trigonal silver indium sulfide (AgInS$_{2}$) (space group P3m1, #156)
functional: r²SCAN-L
theoretical E$_{g}$: 1.00 eV
experiment: AgInS2 (phase not stated): band gap 1.87 eV (approximate)

cubic Sr$_{2}$RuAlO$_{6}$ (space group Fm$\bar{3}$m, #225), biaxially strained by +1.5% in the (001) plane
functional: HSE12s
remark: not the ground state
theoretical E$_{g}$: 2.31 eV